DFT results

Q: What does r2SCAN ΔSCF on r2SCAN+rVV10 geometries give for an O atom (bonded to C and Si, and to Ru of the surface; one of 3 alike) of intact adsorbed Si(OEt)4 on pristine Ru(0001) (0.99 nm⁻² coverage) (remark: its lab check passed, but had no case like this; the hole is probably overscreened in this small cell)?
A: The binding energy Eb of the oxygen 1s level with respect to the Fermi energy after calibration to one experimental line is 533.19 eV.

Task: estimate the r2SCAN-D4//ωB97X-D3(BJ) result for gaseous TiF(OH)3 (name: fluorotrihydroxotitanium) (remark: not checked against measurements).
Answer: IE_v 11.33 eV, adiabatic ionization potential 10.71 eV, adiabatic electron affinity Eea 0.24 eV and VDE (anion) 1.01 eV

Task: estimate the transition-state theory with Eckart tunneling on ωB97M-V//ωB97X-D3(BJ) result for the gas-phase conversion of Ni(CH₂CHCH₂)₂ to Ni(CH₂CHCH₂)(CH₃O) via protonolysis by CH₃OH with release of CH₃CHCH₂ (remark: this method missed its lab check on rates; part of the path wasn't followed, so the barrier may be higher).
Answer: log10 k_HPL at 100 °C (k in cm³/molecule/s) -21.4, log10 k_HPL at 200 °C (k in cm³/molecule/s) -19.9, log10 k_HPL at 300 °C (k in cm³/molecule/s) -18.8 and log10 k_HPL at 400 °C (k in cm³/molecule/s) -18.0

Q: What does DFT-r2SCAN give for the Mo(Si) defect in alpha-molybdenum disilicide (remark: not checked against measurements)?
A: The V_rel is 7.1 Å³, the defect-induced change in total magnetic moment is 1.1 Bohr magnetons, the strain derivative of the formation energy under tensile biaxial strain in the (001) plane is -144 meV/% and the dE_f/dε (uniaxial stress ∥ [100], tensile ε > 0) is -55 meV/%.

Q: What does RPBE//rev-vdW-DF2 give for the reaction Ni(CO)4(g) + SiH3N(CH3)2(g) → NiSi(s) + CH3NCH2(g) + 4 CO(g) + 2 H2(g) (remark: this method missed its lab check, putting depositions too far uphill)?
A: The reaction energy without zero-point or thermal corrections is 2.90 eV, the Gibbs free energy change at 200 °C for gaseous reactants and products each at 1 bar is -0.61 eV, the Gibbs free energy change at 300 °C for gaseous reactants and products each at 1 bar is -1.26 eV and the Gibbs free energy change at 400 °C for gaseous reactants and products each at 1 bar is -1.90 eV.

Task: estimate the ωB97X-D3(BJ) result for the product complex of the gas-phase ligand exchange Ru(Me-amd)2(CO)2 + BH3 → RuH(Me-amd)(CO)2 + BH2N(C(CH3)(NCH3))(CH3) (singlet; Me-amd: N,N'-dimethylacetamidinate).
Answer: ΔS(298 K, 1 bar) relative to separated reactants -205.8 J/(mol K), r(Ru–B) for the extra bond linking the two reactants 2.58 Å, Mayer bond order of the extra ruthenium–boron bond connecting the two reactant fragments 0.28, r(Ru–H) for the extra bond linking the two reactants 1.78 Å, Mayer bond order of the extra ruthenium–hydrogen bond connecting the two reactant fragments 0.34 and r(N–B) for the extra bond linking the two reactants 1.55 Å

Task: estimate the harmonic transition-state theory on RPBE//rev-vdW-DF2 result for the reaction SiI3N(CH3)2* → N(CH3)2* + SiI3* on Si-terminated TiSi(210) (axes b < c < a) (remark: an adsorbate has partly split; only an estimate, as no saddle converged; further bonds break past the saddle).
Answer: log10 of the site-normalized backward rate constant in s⁻¹ at unit coverages, 300 °C -3.4

Q: What does LDA on r2SCAN+rVV10 geometries give for a free-standing (001) film of 8 cation layers cut from polar orthorhombic (Pca21) HfO2 (polar axis c, with 1 × (OH⁻ added on the positive face and H⁺ added on the negative face) per 26 Å² cell) (remark: not checked against measurements; rough, as the bare film leaves this phase)?
A: The H₂O uptake energy of the bare film, normalised to the number of charge pairs placed on its faces (negative if favourable) is -1.269 eV.

Task: estimate the r2SCAN-D4/SMD//B3LYP-D4 result for the aqueous cleavage of the Si-N bond of Si(NH2)2(OH)-NHSiH3 (a cluster model of silicon nitride) by two HF (3 further explicit waters, etchant at 1 mol/L, its parts already together, associative path) (remark: this method missed its lab check; in ωB97M-V/SMD it lies below a neighboring minimum, so is no barrier from that side).
Answer: free energy of the H-transfer transition state TS4 relative to the isolated reactants at 25 °C -80.8 kJ mol⁻¹

Q: What does DFT-HSE06 give for F on C's site in 4H-SiC (space group P63mc) (on the quasi-cubic site of C, net spin 1 μB at charge +2 and 0 μB at charge +1) (remark: one charge is never the lowest (negative U); such barriers missed their lab check, and real ones can be far lower)?
A: The classical hole capture barrier at charge +1 from the configuration coordinate diagram is 0.00 eV and the Marcus barrier for hole capture in charge state +1 is 0.00 eV.

Q: What does RPBE + transition-state theory with r2SCAN vibrations give for Mo₃Al (space group Pm3̄n, no. 223) (exactly stoichiometric) (remark: the same calculation in r2SCAN missed its lab check on diffusion in compounds; a lower path may exist)?
A: The Ea(Df.u., 300 °C) for net transport of whole formula units, non-tracer is 6.65 eV, the log10 of the mass-transport (not tracer) diffusion coefficient of whole formula units in cm²/s at 100 °C is -86.4, the log10 of the mass-transport (not tracer) diffusion coefficient of whole formula units in cm²/s at 300 °C is -55.1 and the log10 of the mass-transport (not tracer) diffusion coefficient of whole formula units in cm²/s at 400 °C is -46.4.

Task: estimate the transition-state theory on rev-vdW-DF2//r2SCAN+rVV10 result for the reaction O-[C8H11O2Si]* + Ru(EtCp)2 → O-Ru(EtCp)* + [C8H11O2Si]EtCp (Ru(EtCp)2 = bis(ethylcyclopentadienyl)ruthenium) at a full inhibitor layer of trimethoxy(phenyl)silane (bound by SiPh(OMe)3 + H* → SiC8H11O2* + CH4O; 2.1 per nm²) on a-SiO₂ (4.1 OH/nm²) (cell footprint 1.45 nm², gas pressure set to 10 Pa) (remark: not checked against measurements; a higher saddle may lie on the way; from a constrained structure, not a true saddle; one patch of a glass that a learned potential made; the slab has a lower form; with estimated vibrations).
Answer: log10(k/s⁻¹) from the adsorbed state at 250 °C -26.5

Q: What does B3LYP-D4/C-PCM give for the first intermediate species in the splitting of the Ge–Si linkage of GeH(OH)₂–SiH₃ (a molecular cluster model of SiGe) by HF attack in water (3 further explicit waters, etchant at 1 mol/L, associative path; at this point: adduct)?
A: The distance between the central Ge and the leaving Si is 2.386 Å, the new Ge–F bond length is 2.099 Å and the bond angle between the newly attached and departing groups is 87 degrees.

Q: What does rev-vdW-DF2 with spin-orbit coupling give for monolayer SnS2 on a polar monolayer of CuInP2Se6 (√3×√3 on 1×1 cells, rotated by 30°, the polar layer strained to fit, as the polar layer's dipole switches from away from SnS2 to toward it) (remark: not checked against measurements)?
A: The change in the SnS₂ valence band edge measured from the polar layer's valence band edge is -0.250 eV and the Δ[⟨φ⟩(SnS₂ atoms) − ⟨φ⟩(polar-layer atoms)] is 0.248 V.

Task: estimate the r2SCAN on r2SCAN+rVV10 geometries result for a Cl atom (in Cl2Si; bonded to Si, and to Ru of the surface) of reacted SiCl4 (split into Cl2Si (on Ru) and 2 × Cl (on Al and Ru)) on bare RuAl(110) (coverage 1.00 per nm²) (remark: other products may be lower).
Answer: initial-state Bader charge of Cl (no core hole) -0.70 e, Cl Bader charge (core-hole state, incl. hole charge) -0.10 e and core-hole-induced increase in the adsorbate's Bader electron count (overestimates CT) 0.75

Q: What does LAK on r2SCAN geometries give for a Ga atom (with a share of the trapped electrons; neighbours O at 1.88, 1.96 and 1.99 Å; nearest metal Ga at 2.41 Å; 1.9 Å from the defect) at an O vacancy holding one H (charge -1; as H on metal; the missing O was bonded to 3 Ga; nearest metals Ga at 1.7 Å, Ga at 1.9 Å, Ga at 2.3 Å, Ga at 3.4 Å and Ga at 3.6 Å) in amorphous Ga2O3 (remark: such values missed their lab check; a learned potential made the glass; metals trap two of the electrons, and in HSE06 such forms are almost never as stable as charge +1; the sign means little, as η is near 1)?
A: The ⁷¹Ga QCC (C_Q) is -31.3 MHz and the electric field gradient asymmetry parameter is 0.90.

Q: What does r2SCAN on HSE06 geometries give for a vanadium interstitial defect in diamond cubic silicon (space group Fd3̄m, no. 227) (charge 0, spin 5/2, about Td symmetry, nucleus: Si with 4 Si at 2.35 to 2.40 Å and 1 V at 2.72 Å, 2.72 Å from the atom with the most spin, mean of 6 alike) (remark: the ground state is unsure)?
A: The Voronoi atomic spin population ρ is 0.092 electrons.

Q: What does DFT-PBEsol give for LiNbO₃ (LN) (space group R3c, no. 161) (structure type LiNbO₃, uniaxial strain ⊥ (101̄0), laterally clamped) (remark: not checked against measurements; the functionals may not fail in the same way)?
A: The theoretical strength in uniaxial strain, taken at the first true-stress peak is 9.61 GPa and the critical engineering strain εc at peak tensile stress is 8.1 %.

Q: What does DFT (LDA) give for a 3-layer stack of MoSe2 in AbA BcB AbA stacking (sites lettered from the bottom, anions in capitals) (remark: not checked against measurements; the LDA lacks long-range dispersion)?
A: The per-interface interlayer cohesive energy is 12.98 meV Å⁻².

Q: What does DFT-PBEsol give for rutile TiO2 with 1 Al for Ti and 1 Ta for Ti in 8 formula units (lowest arrangement found, (110) film at -2% biaxial strain, space group Cm) (remark: not checked against measurements; for one orientation of the dopants)?
A: The min. optical phonon freq. at Γ (24 atoms/cell, no NAC) is 60 cm^-1 and the highest optical phonon frequency at q = 0 (24-atom cell, no non-analytical correction) is 873 cm^-1.

Q: What does DFT-PBEsol give for the band of the O-H stretch of OH bonded to two Al (the higher in wavenumber of 2 such; 3 modes per cell) at the reacting site before the step O-H* + MoF6 → O-MoF5* + HF on hydroxylated α-Al₂O₃(0001) with a bridging OH density of 15.3 nm⁻² (1.4 nm² surface cell) (remark: not checked against measurements; rough, from few k-points)?
A: The integrated IR absorption intensity per cell, summed over both in-plane polarisations is 14 km/mol.

Q: What does DFT-PBEsol give for anatase TiO2 with 1 Y for Ti and 1 V for Ti in 8 formula units (lowest arrangement found, stress-free, space group Cm, the ideal anatase cell's axes a ≤ b, single domain at 0 K and fixed strain) (remark: the same calculation in r2SCAN+rVV10 missed its lab check; a very soft mode makes the permittivity uncertain along one axis; functionals disagree over twofold along one direction; functionals give different space groups; the cell is polar, so this may be a frozen ferroelectric's response)?
A: The static relative permittivity εr (lowest principal value) is 21.9, the intermediate principal static dielectric constant is 58.6 and the static dielectric constant κ along the highest-permittivity principal axis is 391.

Task: estimate the optB88-vdW//rev-vdW-DF2 result for the reaction W(cyclo[CCHCHCHCHCH])(C6H6)* → W(C6H6)* + cyclo[CCHCHCHCHCH]* on Si-terminated tetragonal WSi2(112) (remark: this method puts whole depositions too far uphill).
Answer: reaction energy E_rxn, non-interacting separate adsorbates -1.64 eV

Task: estimate the LAK on r2SCAN geometries result for an In atom (bonded to 6 O at 2.10 to 2.28 Å) (the higher in coupling of 2 such) in In-Ga-Zn oxide (amorphous, 1:1:2 metal atomic ratio) (pristine structure from quench run 6) (remark: such values missed their lab check, which had only other elements; a learned potential made the glass).
Answer: QCC C_Q for In-115 93 MHz